r2SCAN ΔSCF on r2SCAN+rVV10 geometries gives a C atom (in C2H6Ga; bonded to 3 H and Ga; one of 2 alike) of reacted GaMe3 (split into C2H6ClGa (with Cl from the slab, with no bond to the surface) and CH3 (on Si)) on α-cristobalite SiO₂(101) at a surface chlorine coverage of 4.9 nm⁻² (coverage 0.61 per nm²) (remark: its lab check passed, but had no case like this; other products may be lower) a core-level C 1s binding energy (from the vacuum level of the adsorbate-free surface, calibrated to one measured line) of 289.53 eV.

ωB97M-V//r2SCAN+rVV10 predicts that NF₃ adsorbate on a hydroxylated monoclinic HfO₂(001) surface with a bridging OH coverage of 7.6 per nm² (coverage 0.95 per nm², intact) (remark: not checked against measurements; at best metastable, as a reacted form is lower in r2SCAN+rVV10) has an adsorption energy (negative if bound) of -0.38 eV.